ZnCdHfGeO6 (space group #146), +0.75% equibiaxial strain in (0001)
functional: PBE
out-of-plane strain normal to (0001): -0.734 %

alpha-MgCl2 (space group #166)
functional: LDA
electron band mass: 0.36 m₀

LiCa2ReO6 (space group #225)
functional: r2SCAN
heat of formation: -2.5 eV/atom

ordered GaP0.5As0.5 (space group #156), -3% equibiaxial strain in (10-10)
functional: PBE+D3
lowest ω_opt(Γ) (< 0 if imaginary): 52.90 cm⁻¹

ordered Sn0.25Ge0.375Si0.375 (space group #8), -2% uniaxial strain parallel to [100]
functional: PBEsol
volume: 24 A^3/atom

ScAlO3 (space group #161), -3.6% uniaxial strain parallel to [0001]
functional: HSE06
theoretical band gap: 6.5 eV

HfTiO4 (space group P21212), -3% biaxial strain in the (001) plane, other dimensions held
functional: PBE
reciprocal of the direction-averaged inverse hole effective mass: 1.125 m₀
mean in-plane stress σ∥ (positive = tensile): -15.96 GPa

MgSO4 (space group #63), (001) biaxial strain, ε∥ = -1.5%, ε⊥ = 0
functional: PBEsol
strain energy per atom: 4.362 meV per atom
mean in-plane stress σ∥ (positive = tensile): -3.674 GPa